Within DFT (PBEsol), the (10-10) surface of Zr6GeSb2 (space group P-62m) (6.5 Å film) is found to have a density of states within about 0.2 eV of the Fermi level of 1.079 states/eV per atom.
Neutral V_In (site 5 of 6) in In2PSb (space group P3m1, No. 156) (36-atom simulation cell, with respect to the elemental phases) was studied in DFT (r2SCAN), where its formation energy equals 1.88 eV.
Within DFT (PBEsol), ScHfPt4Si2 (space group Amm2, No. 38) is found to have a formation energy of -1.14 eV per atom.
Within DFT (r2SCAN), the (11-20) face of Co4NiCu2 (space group R3m, No. 160) (t_film = 3.7 Å) is found to have a mean distance to the nearest neighbour of 2.335 Å, a distance between the film's outermost nuclei of 2.437 Å and a shortest distance between two atoms of 2.198 Å.